First-principles data

| compound | symmetry | theory | result |
|---|---|---|---|
| NaTl₂Rh₃F₁₂ | R3̄m, rhombohedral | r2SCAN shifted to the HSE06 gap | n(E ⊥ c) at 589 nm 1.86; index of refraction for c-polarized light (589 nm) 1.80 |
| Bi₆TiV₂O₁₆ | C2, monoclinic | r2SCAN shifted to the HSE06 gap | refractive index n along [010] at λ = 589 nm 2.33; refractive index n at 11° from [100] (λ = 589 nm) 2.37; n(589 nm) at 55° from c 2.41 |
| BaHg₂O₂Cl₂ | P4/mbm, tetragonal | r2SCAN shifted to the HSE06 gap | n(E ⊥ c) at 589 nm 2.10; index of refraction for c-polarized light (589 nm) 2.00 |
| TbOI | P4/nmm, tetragonal | r2SCAN+rVV10 shifted to the HSE06 gap | n(E ⊥ c) at 589 nm 2.24; index of refraction for c-polarized light (589 nm) 2.10 |
| LiBiW₂O₈ | P2/c, monoclinic | r2SCAN shifted to the HSE06 gap | refractive index n at 7° from [100] (λ = 589 nm) 2.28; refractive index n along [010] at λ = 589 nm 2.29; refractive index at 589 nm nearly normal to the ab plane 2.44 |
| La3FeWO6S3 | P63/m | r2SCAN shifted to the HSE06 gap | n(E ⊥ c) at 589 nm 2.85; index of refraction for c-polarized light (589 nm) 4.96 |
| Lu3AlO6 | R-3 | r2SCAN shifted to the HSE06 gap | n(E ⊥ c) at 589 nm 1.93; index of refraction for c-polarized light (589 nm) 1.92 |
| C26H36Br2N4O6 | P-1 | r2SCAN+rVV10 shifted to the HSE06 gap | n(589 nm) at 35° from c 1.54; refractive index n at 45° from [100] (λ = 589 nm) 1.77; index of refraction at 26° to the b-axis for a wavelength of 589 nm 1.92 |
| LiCu2SbS4 | I-42m | r2SCAN shifted to the HSE06 gap | n(E ⊥ c) at 589 nm 2.87; index of refraction for c-polarized light (589 nm) 3.66 |
| SrYAuTeSe₂ | Cmcm, orthorhombic | r2SCAN+rVV10 shifted to the HSE06 gap | refractive index along the a axis at 589 nm 3.16; refractive index n along [010] at λ = 589 nm 3.07; index of refraction for c-polarized light (589 nm) 3.22 |
| Ca₄SnS₅ | I4, tetragonal | r2SCAN shifted to the HSE06 gap | n(E ⊥ c) at 589 nm 2.58; index of refraction for c-polarized light (589 nm) 3.79 |
| BiMgS₂Br | C2/m, monoclinic | r2SCAN shifted to the HSE06 gap | n(589 nm) at 36° from c 2.59; refractive index n at 37° from [100] (λ = 589 nm) 2.84; refractive index n along [010] at λ = 589 nm 2.89 |
| RaMg(CO3)2 | R-3m | r2SCAN shifted to the HSE06 gap | n(E ⊥ c) at 589 nm 1.72; index of refraction for c-polarized light (589 nm) 1.56 |
| CsRb₃Zn₂Pb₂ | Pm, monoclinic | r2SCAN shifted to the HSE06 gap + spin-orbit coupling | refractive index n along [010] at λ = 589 nm 3.38; refractive index n at 26° from [100] (λ = 589 nm) 2.51; n(589 nm) at 45° from c 4.23 |
| Na₂Ag₂CuCl₆ | C2/m, monoclinic | r2SCAN shifted to the HSE06 gap | RI (λ = 589 nm, ⊥ ab plane) 2.17; refractive index n along [010] at λ = 589 nm 2.51; refractive index along the a axis at 589 nm 2.40 |
| AlCrWO₆ | P3̄1c, trigonal | r2SCAN+U shifted to the HSE06 gap | n(E ⊥ c) at 589 nm 2.37; index of refraction for c-polarized light (589 nm) 2.34 |
| Ba₄Ti₁₁O₂₆ | P1, triclinic | r2SCAN shifted to the HSE06 gap | refractive index along the a axis at 589 nm 2.15; index of refraction at 17° to the b-axis for a wavelength of 589 nm 2.18; refractive index at 589 nm nearly normal to the ab plane 2.20 |
| Gd2SeCl4 | C2/c | r2SCAN shifted to the HSE06 gap | refractive index n along [010] at λ = 589 nm 2.05; refractive index n at 6° from [100] (λ = 589 nm) 2.07; refractive index at 589 nm nearly normal to the ab plane 2.13 |
| YAgHg₂F₈ | I422, tetragonal | r2SCAN shifted to the HSE06 gap | n(E ⊥ c) at 589 nm 1.69; index of refraction for c-polarized light (589 nm) 1.70 |
| KCo₅S₈ | C2/m, monoclinic | r2SCAN shifted to the HSE06 gap | refractive index n along [010] at λ = 589 nm 3.93; index of refraction for c-polarized light (589 nm) 4.67; refractive index at 589 nm normal to the bc plane 4.96 |
| Ba₂SrCr₂O₈ | P1, triclinic | r2SCAN+U shifted to the HSE06 gap | index of refraction at 17° to the b-axis for a wavelength of 589 nm 2.10; refractive index n at 14° from [100] (λ = 589 nm) 2.19; refractive index at 589 nm nearly normal to the ab plane 2.25 |
| AgInSnS4 | Imma | r2SCAN shifted to the HSE06 gap | refractive index along the a axis at 589 nm 2.91; refractive index n along [010] at λ = 589 nm 2.93; index of refraction for c-polarized light (589 nm) 2.91 |
| Cs2RuBr5Cl | I4mm | r2SCAN+rVV10 shifted to the HSE06 gap | n(E ⊥ c) at 589 nm 2.18; index of refraction for c-polarized light (589 nm) 2.26 |
| PrPoCl | P4/nmm, tetragonal | r2SCAN+rVV10 shifted to the HSE06 gap | n(E ⊥ c) at 589 nm 3.82; index of refraction for c-polarized light (589 nm) 3.23 |
| FrTaF₆ | R3̄, rhombohedral | r2SCAN shifted to the HSE06 gap + spin-orbit coupling | n(E ⊥ c) at 589 nm 1.51; index of refraction for c-polarized light (589 nm) 1.53 |
| C9H8INO2S | P-1 | r2SCAN+rVV10 shifted to the HSE06 gap | refractive index n at 36° from [100] (λ = 589 nm) 1.60; index of refraction at 26° to the b-axis for a wavelength of 589 nm 1.97; n(589 nm) at 37° from c 2.13 |
| HoH₂Br | R3̄m, rhombohedral | r2SCAN+rVV10 shifted to the HSE06 gap | n(E ⊥ c) at 589 nm 2.50; index of refraction for c-polarized light (589 nm) 2.24 |
| Cs2HgSBr6 | I4/mmm | r2SCAN+rVV10 shifted to the HSE06 gap | n(E ⊥ c) at 589 nm 2.83; index of refraction for c-polarized light (589 nm) 3.07 |
| Ni(NH₃)₂Br₂ | C2/m, monoclinic | r2SCAN+U+rVV10 shifted to the HSE06 gap | refractive index n at 6° from [100] (λ = 589 nm) 1.76; refractive index n along [010] at λ = 589 nm 1.87; refractive index at 589 nm nearly normal to the ab plane 1.90 |
| NaLiB₂N₂H₁₀ | P1̄, triclinic | r2SCAN shifted to the HSE06 gap | n(589 nm) at 42° from c 1.55; index of refraction at 36° to the b-axis for a wavelength of 589 nm 1.55; refractive index n at 27° from [100] (λ = 589 nm) 1.56 |
| Cs₃LaI₆ | P4₂/m, tetragonal | r2SCAN+rVV10 shifted to the HSE06 gap | n(E ⊥ c) at 589 nm 1.96; index of refraction for c-polarized light (589 nm) 1.95 |
| RbUCl₆ | R3̄m, rhombohedral | r2SCAN+U shifted to the HSE06 gap | n(E ⊥ c) at 589 nm 1.82; index of refraction for c-polarized light (589 nm) 1.85 |